## amorphous In-Zn-O with In:Zn = 1:2, O atom (bonded to 1 In and 3 Zn at 1.95 to 2.15 Å), defect-free, quenched sample 6
DFT (r2SCAN) results
remark: such values missed their lab check; a learned potential made the glass
NQCC C_Q for ¹⁷O: -2.35 MHz
quadrupolar asymmetry parameter ηQ: 0.85